Al2 Te5 [Cmc21, no. 36] by rev-vdW-DF2 -> formation enthalpy -0.32 eV atom⁻¹
Ca3 Mg7 Zn2 [C2/m, no. 12], neutral hydrogen interstitial, 36-atom cell, from the pure elements by HSE06 (remark: doubtful: it includes the strain energy of another functional's geometry) -> E_form -0.25 eV